| Formula | System | Theory | Remark | Length of the shortest carbon–hydrogen bond [Å] | Longest C–H bond length [Å] | Bond length d(C-N) [Å] | d(C–C) [Å] |
|---|---|---|---|---|---|---|---|
| hydroxyl-covered hexagonal La$_2$O$_3$(0001) bearing 10.0 OH groups per square nanometer | C atom (in C12H29N3Ta; bonded to 2 H, N and C; 4.0 Å above the adsorbate-free surface's top heavy atom) of the adsorbed product of the step O-H* + Ta(NtBu)(NEt2)3 → O-Ta(NtBu)(NEt2)2* + HNEt2, adsorbed at a surface density of 0.83 × 10¹⁴ per cm² | r²SCAN+rVV10 | one of several forms of this termination; the surface is metastable, as it has a lower form; the product may have lower forms | 1.09 | 1.10 | 1.46 | 1.53 |